Calculated properties

[DD-PBE0 on HSE06 geometries] monoclinic ZrO2 in P21/c, Nb on Zr's site next to interstitial H, charge -1, spin 1/2, about C1 symmetry, nucleus: Zr with 7 O at 2.07 to 2.27 Å, 3.53 Å from the atom with the most spin (remark: hardly checked against measurements for such a metal; the isotropic part lacks core polarization): axial ⁹¹Zr hyperfine coupling b (A∥ = a + 2b) = 0.23 MHz
[PBEsol on HSE06 geometries] ordered Hf0.5Zr0.5O2 in Pc, No. 7, tungsten–strontium complex (W_{Hf}–Sr_{Hf}), polar orthorhombic phase, Hf and Zr in alternate (001) planes, charge +1, spin 1/2, about C1 symmetry, nucleus: Zr with 7 O at 2.03 to 2.29 Å, 4.02 Å from the atom with the most spin (remark: this charge is never the stable one; the isotropic part lacks core polarization): axial ⁹¹Zr hyperfine coupling b (A∥ = a + 2b) = -5.78 MHz